Simulation summary

bare W(110) surface, reaction F* + SiMe3* → SiMe3F (ligand's removal by a reducing agent's fragment; following SiMe3F → SiMe3* + F*; the grafted Si is bonded to three W of the surface), 1.13 nm² cell | r2SCAN+rVV10 | d(Si–F) at the TS (bond formed): 2.54 Å | TS bond length r(Si–W), shortest of 3 bonds broken in the reaction: 2.45 Å | length of the longest of 3 scissile Si–W bonds in the TS geometry: 4.08 Å | TS bond length of the shorter of the two F–W bonds that are cleaved: 3.19 Å | transition-state interatomic distance of the F–W bond broken in the reaction, larger of two values: 4.49 Å | TS bond length of the shorter of the two C–W bonds that are cleaved: 2.53 Å
amorphous SiO2 with 4.1 F per nm², etch step (*O)3SiF + ClF3(g) → (*O)2SiF2 + *OClF2 (ClF3 breaking the Si-O back bond), at the Si that starts bonded to F at 1.56, O at 1.61, O at 1.62 and O at 1.64 Å, whose 1.64 Å bond breaks, 1.45 nm² cell | r2SCAN+rVV10 (remark: one patch of a glass that a learned potential made; one site of one small amorphous model; the surface is metastable, as it has a lower form) | Si-F distance at the transition state (a bond that the reaction forms): 1.69 Å | O-Cl distance at the transition state (a bond that the reaction forms): 2.04 Å | scissile F–Cl bond length in the transition structure: 2.15 Å | scissile Si–O bond length in the transition structure: 1.94 Å